Calculations on a (110) slab of cubic lanthanum stannate (La2Sn2O7) (Fd-3m) with DFT-r2SCAN yield a specific surface energy of 1.86 J/m^2. Calculations on the (311) surface of Zr3GeSi (Cmmm) with DFT-r2SCAN yield a specific surface energy of 1.89 J/m^2. Calculations on a (40-1) slab of monoclinic SbAsTe3 (C2/m) with r²SCAN+rVV10 yield a specific surface energy of 0.30 J/m^2. Calculations on a (112) slab of orthorhombic Sr5Al6O14 (Cmc21) with DFT-r2SCAN (remark: may be polar) yield a specific surface energy of 1.28 J/m^2. Calculations on a (110) slab of orthorhombic Sr7In3N2 (Cmmm) with DFT-r2SCAN yield a specific surface energy of 0.61 J/m^2. Calculations on a (112) slab of tetragonal Y2NiIn8 (P4/mmm) (without spin polarization) with DFT-r2SCAN yield a specific surface energy of 0.79 J/m^2. With r²SCAN+rVV10, we obtain for a (110) slab of laffittite (AgHgAsS3) a specific surface energy of 0.41 J/m^2. Calculations on a (331) slab of CaF2-type nickel disilicide (without spin polarization) with DFT-r2SCAN yield a specific surface energy of 1.24 J/m^2. With DFT-r2SCAN, we obtain for a (10-10) slab of trigonal MgZn7O8 (P3m1) (alternative termination) a specific surface energy of 1.20 J/m^2. Calculations on the (011) surface of Y2Si2O7 (P21/m) with DFT-r2SCAN yield a specific surface energy of 1.17 J/m^2. Calculations on a (310) slab of tetragonal HfZr4C4 (I4/m) with DFT-r2SCAN yield a specific surface energy of 1.90 J/m^2. With r²SCAN+rVV10, we obtain for a (112) slab of monoclinic AgZnGaSe3 (Cm) a specific surface energy of 0.50 J/m^2. Calculations on the (-111) surface of LiMoS2 (P-1) with DFT-r2SCAN (remark: perhaps lowered by a distortion) yield a specific surface energy of 0.58 J/m^2. Calculations on a (01-12) slab of rhombohedral Zn3ScAlO6 (R3m) with DFT-r2SCAN (remark: may be polar) yield a specific surface energy of 1.52 J/m^2. Calculations on a (0001) slab of rhombohedral SmBiTe3 (R3m) with r²SCAN+D4 yield a specific surface energy of 0.14 J/m^2. With DFT-r2SCAN, we obtain for the (103) surface of LaMn2Ge2 (I4/mmm) a specific surface energy of 1.00 J/m^2.